First-principles data

According to DFT (r2SCAN), LaPt2Be2C in I4/mmm, No. 139 has a volumetric mass density of 10.43 g/cm³, an E_coh per atom of 5.75 eV atom⁻¹ and a Fermi-level density of states of 0.281 per eV per atom.
According to DFT (r2SCAN), KNaZnO2 in C2/m, No. 12 has a hole effective mass in the heaviest direction of 8.28 m_0, an energy separation to the next band at the valence band maximum of 0.20 eV, a smallest splitting between the lowest and next conduction bands near the conduction band minimum of 3.59 eV, a minimum splitting between the top two valence bands near the VBM of 0.10 eV, a splitting between the spin-up and spin-down conduction band minima of 0.00 eV and an energy separation between the VBM and the opposite-spin valence band edge of 0.00 eV.